DFT results

We ran MACE-MPA-0 (machine-learned potential) on TiCrNiAl (F-43m) and found that its frequency of the lowest Γ-point optical mode (negative values denote imaginary frequencies) is 192.2 1/cm.
We ran DFT (r2SCAN) on InAl5P6 (No. 146) (on the lattice of InGa5P6) and found that its frequency of the lowest Γ-point optical mode (negative values denote imaginary frequencies) is 88.48 1/cm.
We ran DFT (PBEsol) on ordered Zn0.5Cd0.5SnP1.5As0.5 (No. 1) and found that its frequency of the lowest Γ-point optical mode (negative values denote imaginary frequencies) is 60.72 1/cm.
We ran hybrid DFT (HSE06) on Cs2SnCl5I (No. 107) and found that its frequency of the lowest Γ-point optical mode (negative values denote imaginary frequencies) is 20.91 1/cm.